DFT results

Ga2CsP5O16 (space group Pc, no. 7)
functional: r2SCAN
mean Bader charge (Cs): 0.93 e
mean Bader charge (Ga): 2.15 e
mean Bader charge (P): 3.89 e
mean Bader charge (O): -1.54 e

InZn2La4 (space group R-3m, no. 166)
functional: r2SCAN
mean Bader charge (La): 0.93 e
mean Bader charge (Zn): -1.33 e
mean Bader charge (In): -1.07 e

Sn3Pt12Ti (space group P4/mmm, no. 123)
functional: r2SCAN
mean Bader charge (Ti): 1.72 e
mean Bader charge (Pt): -0.45 e
mean Bader charge (Sn): 1.23 e

Zn2Sc3Y (space group Pmc21, no. 26)
functional: r2SCAN
mean Bader charge (Y): 1.31 e
mean Bader charge (Sc): 1.25 e
mean Bader charge (Zn): -2.53 e

CuPtLa (space group P63/mmc, no. 194)
functional: r2SCAN
mean Bader charge (La): 1.62 e
mean Bader charge (Pt): -1.39 e
mean Bader charge (Cu): -0.23 e

Ga5IrZr3 (space group P-62m, no. 189)
functional: r2SCAN
mean Bader charge (Zr): 1.46 e
mean Bader charge (Ir): -1.75 e
mean Bader charge (Ga): -0.53 e

NiEuGe2 (space group Cmcm, no. 63)
functional: r2SCAN
mean Bader charge (Eu): 1.36 e
mean Bader charge (Ni): -0.45 e
mean Bader charge (Ge): -0.45 e

PdP2 (space group C2/c)
functional: r2SCAN
mean Bader charge (Pd): 0.00 e
mean Bader charge (P): 0.00 e

Co5NbTi6 (space group Immm, no. 71)
functional: r2SCAN
mean Bader charge (Ti): 1.22 e
mean Bader charge (Nb): -0.65 e
mean Bader charge (Co): -1.33 e

Na2NiRhO4 (space group P2/m)
functional: r2SCAN+U
mean Bader charge (Na): 0.87 e
mean Bader charge (Ni): 1.31 e
mean Bader charge (Rh): 1.50 e
mean Bader charge (O): -1.13 e

FeCoF6 (space group P-1, no. 2)
functional: r2SCAN+U
mean Bader charge (Co): 2.04 e
mean Bader charge (Fe): 2.18 e
mean Bader charge (F): -0.70 e

Ag2SrF4 (space group C2/m, no. 12)
functional: r2SCAN
mean Bader charge (Ag): 0.73 e
mean Bader charge (Sr): 1.72 e
mean Bader charge (F): -0.79 e